Computed values

Within r2SCAN+rVV10, the (1-10) surface of Pb15VS48 [P1] (remark: perhaps lowered by a distortion) is found to have a surface energy of 0.34 J/m2.

The (0001) face of rhombohedral Sc2Ni3Ir [R-3m] (no spin) was studied in r²SCAN, where its surface energy equals 2.07 J/m2.

Within r²SCAN, the (170) surface of SrPdTl2 [Cmcm] is found to have a surface energy of 0.59 J/m2.

The (0001) face of trigonal Sc2Ti4O9 [P-3c1] was studied in r²SCAN, where its surface energy equals 1.30 J/m2.

Within r²SCAN, the (331) face of zinc blende gallium arsenide (remark: may be polar) is found to have a surface energy of 0.98 J/m2. Experimentally, GaAs (F-43m) has a surface energy of 0.76 J/m² ((110) face, fracture surface energy).

The (110) face of tetragonal AgZnInSe3 [I-42d] was studied in r2SCAN+rVV10, where its surface energy equals 0.47 J/m2.

The (210) face of cubic HgZn3S4 [P-43m] was studied in r2SCAN+rVV10, where its surface energy equals 0.66 J/m2.

The (11-22) face of 6H-perovskite Ba3MgRu2O9 was studied in r²SCAN, where its surface energy equals 1.20 J/m2.

The (01-12) face of trigonal AgSn2Te3 [P-3m1] was studied in r2SCAN+rVV10, where its surface energy equals 0.39 J/m2.

The (112) face of tetragonal HfMoAl6 [P4/mmm] was studied in r²SCAN, where its surface energy equals 1.58 J/m2.

The (010) face of olivine LiScGeO4 was studied in r²SCAN (remark: may be polar), where its surface energy equals 1.41 J/m2.

Within r²SCAN, the (210) face of beta-Mn-type W3Al2C is found to have a surface energy of 2.38 J/m2.

The (210) face of cubic perovskite strontium zirconate was studied in r2SCAN+rVV10, where its surface energy equals 1.52 J/m2.

The (001) face of orthorhombic Ba3Ag4Sn4 [Immm] was studied in r²SCAN, where its surface energy equals 0.61 J/m2.

The (113) face of tetragonal Fe5Pd7 [P4/mmm] was studied in r²SCAN, where its surface energy equals 1.69 J/m2.

The (01-18) surface of BiInO2 [R-3m] was studied in r2SCAN+rVV10, where its surface energy equals 0.98 J/m2.